First-principles data

r2SCAN ΔSCF on r2SCAN+rVV10 geometries run on (101)-oriented α-cristobalite SiO2 with a single-silanol surface concentration of 4.9 × 10¹⁴ cm⁻², C atom (in C10H18HfNO; bonded to 3 H and C; one of 2 alike) of the adsorbed product of the step O-Hf(C5H5)(NMe2)2* + iPrOH → O-Hf(C5H5)(NMe2)(OiPr)* + HNMe2 (earlier: HfCp(NMe2)3 binds at O-H and loses NMe2 as HNMe2), surface concentration Γ = 0.61 nm⁻² (remark: not checked against measurements; the product may have lower forms) finished: core-level C 1s binding-energy shift (relative to C bonded to 3 H and C in gaseous iPrOH) = -0.52 eV, initial-state part of the C 1s shift (relative to C bonded to 3 H and C in gaseous iPrOH) = 0.49 eV, final-state (screening) part of the C 1s shift (relative to C bonded to 3 H and C in gaseous iPrOH) = -1.01 eV
r2SCAN ΔSCF on r2SCAN+rVV10 geometries run on Mo(110), with half a layer of O in threefold hollows (2×1), C atom (in C9H17N2Zr; bonded to 3 H and N; one of 4 alike) of reacted ZrCp(NMe2)3 (split into C9H17N2Zr (on Mo and O) and C2H6N (on Mo)), coverage 0.89 per nm² (remark: not checked against measurements; other products may be lower) finished: ΔBE(C 1s) vs. C bonded to 3 H and N in CpZr(NMe2)3(g), after adding the work function Φ of the adsorbate-free surface = -0.68 eV, initial-state part of the C 1s shift (relative to C bonded to 3 H and N in gaseous ZrCp(NMe2)3, after adding the adsorbate-free surface's work function) = 1.27 eV, final-state (screening) part of the C 1s shift (relative to C bonded to 3 H and N in gaseous ZrCp(NMe2)3, after adding the adsorbate-free surface's work function) = -1.95 eV
HSE06 ΔSCF on r2SCAN geometries run on HfZrO4 (Pc), C on O's site next to a vacancy of O, polar orthorhombic phase, Hf and Zr in alternate (001) planes, charge +2, on the O site with 2 Hf at 2.04 to 2.14 Å and 1 Zr at 2.17 Å and the O site with 2 Zr at 2.03 to 2.16 Å and 1 Hf at 2.13 Å, atom: C with 1 O at 1.57 Å, 1 Zr at 2.17 Å and 2 Hf at 2.17 to 2.32 Å, part of the defect (remark: such values missed their lab check) finished: C 1s binding energy minus that of carbon substituting for oxygen in charge state -2 = 3.26 eV
RPBE ΔSCF on r2SCAN+rVV10 geometries run on clean (110) surface of RuAl, C atom (in C2H5Zn; bonded to 2 H, C and Zn) of reacted ZnEt2 (split into C2H5Zn (on Ru) and C2H5 (on Ru)), surface concentration Γ = 1.00 nm⁻² (remark: not checked against measurements; other products may be lower) finished: core-level C 1s binding-energy shift (relative to C bonded to 2 H, C and Zn in gaseous ZnEt2, after adding the adsorbate-free surface's work function) = -1.58 eV
PBEsol ΔSCF on r2SCAN+rVV10 geometries run on bare (0001) β-Si3N4, C atom (bonded to H and 2 C, and to Si of the surface; C-C 1.55 to 1.57 Å, C-surface Si 1.84 Å) of intact adsorbed aniline, surface concentration Γ = 0.67 nm⁻² (remark: not checked against measurements; the surface is metastable, as it has a lower form) finished: core-level C 1s binding-energy shift (relative to C bonded to H and 2 C in gaseous aniline, 1.39 and 1.39 Å from its heavy neighbours) = 0.04 eV
PBEsol ΔSCF on HSE06 geometries run on SiO2/4H-SiC stack with (0001) and (000-1) interfaces, C atom (bonded to 3 Si at 1.78 to 1.79 Å; 0.0 Å from the defect's centre; 0.8 Å into the 4H-SiC from the interface at the C face (000-1) of 4H-SiC) at a C dangling bond (backed by three Si) (charge -1; 0.8 Å into the 4H-SiC from the interface at the C face (000-1) of 4H-SiC) in a stack (remark: atoms' shifts narrowly missed their lab check; one small model of the interface) finished: shift in the carbon 1s core-electron binding energy from its mean inside the pristine 4H-SiC = -2.04 eV, C 1s initial-state shift with respect to the average binding energy in the interior of the 4H-SiC without the defect = -2.01 eV, core-hole relaxation contribution to the C 1s chemical shift vs. the defect-free 4H-SiC interior average = -0.03 eV
PBEsol ΔSCF on r2SCAN+rVV10 geometries run on bare, unpassivated (-111) surface of the monoclinic polymorph of HfO2, C atom (in C2H6N; bonded to 3 H and N; one of 2 alike) of the adsorbed product of the step Hf(NMe2)4 → Hf(NMe2)3* + NMe2*, surface concentration Γ = 0.76 nm⁻² (remark: not checked against measurements; the product may have lower forms) finished: C 1s core-electron binding energy shift (ΔCEBE) relative to C coordinated by 3 H and one N in the free TDMAH molecule = -1.06 eV
r2SCAN ΔSCF on r2SCAN+rVV10 geometries run on clean α-Al2O3(0001) surface, C atom (in CH3; bonded to 3 H, and to Al of the surface; one of 2 alike) of reacted InMe3 (split into CH3In (on O) and 2 × CH3 (on Al)), surface concentration Γ = 0.73 nm⁻² (remark: not checked against measurements; other products may be lower) finished: C 1s core-level shift (CLS) referenced to C with 3 H and one In as bonded neighbors in the free TMIn molecule = -1.06 eV, initial-state part of the C 1s shift (relative to C bonded to 3 H and In in gaseous InMe3) = -0.53 eV, final-state (screening) part of the C 1s shift (relative to C bonded to 3 H and In in gaseous InMe3) = -0.53 eV
HSE06 ΔSCF on r2SCAN+rVV10 geometries run on Si(100)-(2×1):H with H–Si–Si–H dimers, C atom (in C6H19AlN3; bonded to 3 H and N; C-N 1.45 Å; one of 4 alike) of reacted Al(NMe2)3 (turned into C6H19AlN3 (with H from the slab, on Si)), surface concentration Γ = 0.85 nm⁻² (remark: not checked against measurements; other products may be lower) finished: C 1s core-level shift (CLS) with respect to carbon bonded to 3 H and one N in the free tris(dimethylamido)aluminium molecule = -0.88 eV
RPBE ΔSCF on r2SCAN+rVV10 geometries run on Ru(0001), with a quarter layer of O in hcp hollows (2×2), C atom (bonded to 3 H and C; one of 3 alike) of intact adsorbed tBuOH, coverage 0.99 per nm² (remark: not checked against measurements; the hole is probably overscreened in this small cell) finished: core-level C 1s binding-energy shift (relative to C bonded to 3 H and C in gaseous tBuOH, after adding the adsorbate-free surface's work function) = -0.57 eV
r2SCAN ΔSCF on r2SCAN+rVV10 geometries run on clean (110) surface of NiAl, C atom (bonded to 3 H and N; C-N 1.47 Å; one of 6 alike) of intact adsorbed Ti(NMe2)4, surface concentration Γ = 1.08 nm⁻² (remark: not checked against measurements) finished: ΔBE(C 1s) relative to C bound to 3 H and N in TDMAT vapor, with the surface's pre-adsorption work function φ added = -0.65 eV, initial-state part of the C 1s shift (relative to C bonded to 3 H and N in gaseous Ti(NMe2)4, after adding the adsorbate-free surface's work function) = 1.33 eV, final-state (screening) part of the C 1s shift (relative to C bonded to 3 H and N in gaseous Ti(NMe2)4, after adding the adsorbate-free surface's work function) = -1.98 eV
PBEsol ΔSCF on r2SCAN+rVV10 geometries run on bare C54-TiSi2(001), C atom (bonded to 3 H and C, and to Ti of the surface) of intact adsorbed AlEt3, coverage 0.64 per nm² (remark: not checked against measurements; the thin slab distorts; the surface is metastable, as it has a lower form) finished: core-level C 1s binding-energy shift (relative to C bonded to 3 H and C in gaseous AlEt3, after adding the adsorbate-free surface's work function) = -1.64 eV
PBEsol ΔSCF on r2SCAN+rVV10 geometries run on H-terminated Si0.5Ge0.5(100)-(2×1) (one H per dimer atom), C atom (in CH3O2; bonded to 2 H and 2 O) of reacted HCOOH (turned into CH3O2 (with H from the slab, on Si)), surface concentration Γ = 0.82 nm⁻² (remark: not checked against measurements; one random arrangement of the alloy; other products may be lower) finished: C 1s core-level binding energy shift ΔEB referenced to C coordinated by H and 2 O in the free HCOOH molecule = -3.22 eV
r2SCAN ΔSCF on r2SCAN+rVV10 geometries run on pristine surface of amorphous InGaZnO4, C atom (bonded to 2 H and 2 C) of intact adsorbed (3-dimethylaminopropyl)dimethylindium, surface concentration Γ = 0.86 nm⁻² (remark: not checked against measurements; one small patch, and a learned potential made the glass; partly dissociated, with a bond stretched by over 18%; at best metastable, as a reacted form is lower) finished: core-level C 1s binding-energy shift (relative to C bonded to 2 H and 2 C in gaseous InMe2(dmp)) = 0.44 eV, initial-state part of the C 1s shift (relative to C bonded to 2 H and 2 C in gaseous InMe2(dmp)) = 1.47 eV, final-state (screening) part of the C 1s shift (relative to C bonded to 2 H and 2 C in gaseous InMe2(dmp)) = -1.03 eV
RPBE ΔSCF on r2SCAN+rVV10 geometries run on bare (110)-oriented tungsten surface, C atom (bonded to 3 H and Si; one of 5 alike) of intact adsorbed SiMe3(NHSiMe3), surface concentration Γ = 0.88 nm⁻² (remark: not checked against measurements; at best metastable, as a reacted form is lower; the hole is probably overscreened in this small cell; a charge-transfer final state, so the main line may lie higher) finished: core-level C 1s binding-energy shift (relative to C bonded to 3 H and Si in gaseous SiMe3(NHSiMe3), after adding the adsorbate-free surface's work function) = 0.14 eV
RPBE ΔSCF on r2SCAN+rVV10 geometries run on bare (111)-oriented iridium surface, C atom (bonded to 3 H and C; one of 2 alike) of intact adsorbed AlMe2(OiPr), surface concentration Γ = 0.98 nm⁻² (remark: not checked against measurements; partly dissociated, with a bond stretched by over 18%) finished: core-level C 1s binding-energy shift (relative to C bonded to 3 H and C in gaseous AlMe2(OiPr), after adding the adsorbate-free surface's work function) = -0.51 eV
PBEsol ΔSCF on r2SCAN+rVV10 geometries run on bare TiN(100), C atom (bonded to O and Mo; one of 5 alike) of intact adsorbed Mo(CO)6, coverage 0.86 per nm² (remark: not checked against measurements; a charge-transfer final state, so the main line may lie higher) finished: chemical shift ΔEb of the C 1s photoelectron line after adding the work function of the surface without adsorbates, taking C attached to O and Mo in gas-phase Mo hexacarbonyl as zero = -3.95 eV
PBEsol ΔSCF on r2SCAN+rVV10 geometries run on (111)-oriented CoSi2 with a bare surface ending in the atomic planes Si, Co, Si, C atom (bonded to H, 2 C and Hf; one of 5 alike) of intact adsorbed HfCp(NMe2)3, surface concentration Γ = 0.91 nm⁻² (remark: not checked against measurements; the hole is probably overscreened in this small cell; a charge-transfer final state, so the main line may lie higher) finished: core-level C 1s binding-energy shift (relative to C bonded to H, 2 C and Hf in gaseous HfCp(NMe2)3, after adding the adsorbate-free surface's work function) = 0.43 eV